Simulation summary

[r2SCAN+rVV10] monoclinic Cs15NaTa8I48 (cesium sodium tantalum iodide) (space group Cm): bulk modulus K = 14 GPa
[r2SCAN] orthorhombic Ce-Rh-Zn compound CeRhZn2 (space group Cmcm), (1 3 0) surface: work function Φ = 3.33 eV
[HSEsol] orthorhombic SrNb2O4 (strontium niobium oxide) (space group Pbcm): computed band gap = 1.83 eV
[r2SCAN] tangeite CaCuVO4(OH): crystal elongation from the Wulff construction = 1.04, flatness of the equilibrium crystal shape = 1.19, surface area fraction of the dominant form on the equilibrium crystal shape = 30 %, Wulff-shape surface energy Σγ_hkl A_hkl/ΣA_hkl = 0.75 J/m^2, formation energy E_f of 5 nm NPs = -2.135 eV per atom, Wadell sphericity of the Wulff polyhedron = 0.91
[r2SCAN+U] monoclinic Bi5Fe2O12 (bismuth iron oxide) (space group C2/m), neutral Fe vacancy: vacancy-induced Δμ_tot = -4.15 μ_B
[r2SCAN+rVV10] Ag3Tl3P2 (space group R-3m): formation enthalpy = 0.09 eV per atom
[DD-r2SCANH with spin-orbit coupling] rhombohedral ScAsO3 (space group R3m): E_g^dir − E_g (DD-r2SCANH) = 0.13 eV
[r2SCAN] monoclinic MnTh4O4Se5 (space group C2/m): computed band gap = 1.19 eV
[r2SCAN] hexagonal HfTaGaC (hafnium tantalum gallium carbide) (space group P63mc): net magnetization = 0.00 μ_B/atom
[r2SCAN+rVV10] SnSb2Te3 (space group P-3m1): crystal elongation from the Wulff construction = 1, flatness of the equilibrium crystal shape = 1.85, surface area fraction of the dominant form on the equilibrium crystal shape = 45 %, Wulff-shape surface energy Σγ_hkl A_hkl/ΣA_hkl = 0.29 J/m^2, formation energy E_f of 5 nm NPs = -0.064 eV per atom, Wadell sphericity of the Wulff polyhedron = 0.858
[r2SCAN] orthorhombic CaSc2O4 (calcium scandium oxide) (space group Pnma), neutral Ca vacancy: vacancy-induced Δμ_tot = 1.05 μ_B
[the study of doping limits (r2SCAN, against HSE06's band edges)] Mg3MoO6 (space group R3): E_CBM − E_pin for n-type doping = 0.16 eV, p-type doping limit relative to the valence band maximum = 1.88 eV
[r2SCAN, harmonic] cubic Pd-Hg compound PdHg (space group P213): lowest zone-center optical phonon frequency from r2SCAN (imaginary modes shown as negative) = 36 1/cm, frequency of the top phonon branch at Γ at the r2SCAN level, ignoring LO-TO splitting = 155 1/cm, minimum r2SCAN phonon frequency at cell-doubling zone-boundary points (negative if imaginary) = 19 1/cm, r2SCAN imaginary soft-mode frequency (most negative value, 0 if none) = 0 1/cm, r²SCAN maximum phonon frequency ω_max = 158 1/cm, mode-averaged phonon frequency ω_avg from the r2SCAN meta-GGA = 93 1/cm
[r2SCAN+rVV10] orthorhombic LaGeBi (space group Cmcm): net magnetization = 0.00 μ_B/atom
[r2SCAN+U] trigonal LaFeTeO6 (space group P-31c), neutral O vacancy, in the oxygen-rich limit: E_f = 3.30 eV
[r2SCAN] zinc-blende GaSb (space group F-43m), (311) surface: γ_surf = 0.64 J/m^2
[r2SCAN, harmonic] Cs3ErTe3 (space group C2/m): lowest zone-center optical phonon frequency from r2SCAN (imaginary modes shown as negative) = 22 1/cm, frequency of the top phonon branch at Γ at the r2SCAN level, ignoring LO-TO splitting = 171 1/cm, minimum r2SCAN phonon frequency at cell-doubling zone-boundary points (negative if imaginary) = 9 1/cm, r2SCAN imaginary soft-mode frequency (most negative value, 0 if none) = 0 1/cm, r²SCAN maximum phonon frequency ω_max = 180 1/cm, mode-averaged phonon frequency ω_avg from the r2SCAN meta-GGA = 67 1/cm
[r2SCAN+rVV10] rhombohedral Rb4MgBr6 (rubidium magnesium bromide) (space group R-3c), (01-12) surface: γ_surf = 0.30 J/m^2
[r2SCAN+rVV10] orthorhombic LiMgN (lithium magnesium nitride) (space group Pnma): crystal elongation from the Wulff construction = 1.081, flatness of the equilibrium crystal shape = 1.05, surface area fraction of the dominant form on the equilibrium crystal shape = 49 %, Wulff-shape surface energy Σγ_hkl A_hkl/ΣA_hkl = 1.12 J/m^2, formation energy E_f of 5 nm NPs = -0.710 eV per atom, Wadell sphericity of the Wulff polyhedron = 0.86
[r2SCAN+rVV10] monoclinic In2Te2Se (space group Cc): modulus of rigidity (G) = 14 GPa, Young's modulus = 36 GPa
[the study of a defect (r2SCAN, against HSE06's band edges, with one trapped carrier's self-interaction removed)] calcite-type InBO3 (space group R-3c), Zn on In's site: defect formation energy for a midgap Fermi level, minimized over the allowed atomic chemical potentials = 0.86 eV
[r2SCAN] ScTa4C5 (space group R-3m): formation enthalpy = -0.76 eV per atom
[r2SCAN+D4] monoclinic NbWS4 (niobium tungsten sulfide) (space group Pm): formation enthalpy = -1.06 eV per atom
[r2SCAN] cubic Sc-Cu-Ag compound ScCu4Ag (space group F-43m): formation enthalpy = -0.21 eV per atom